[DFT (r2SCAN)] tetragonal Sc2N in I4_1/amd, #141: ρλ along the c-axis = 16.80 10⁻¹⁶ Ω m²
[TASK] tetragonal zinc orthosilicate in I-42d, #122: theoretical electronic band gap = 4.58 eV; vs expt.: Zn2SiO4 (willemite, R-3): band gap 5.4 eV
[mBJ] orthorhombic Li2HgSiSe2Te2 in Fmm2, #42: theoretical electronic band gap = 1.22 eV
[DFT (PBEsol)] rhombohedral CdSnTe2 in R-3m, #166, on the lattice of MgSnTe2: ρ(300 K) = 66.6 micro-ohm cm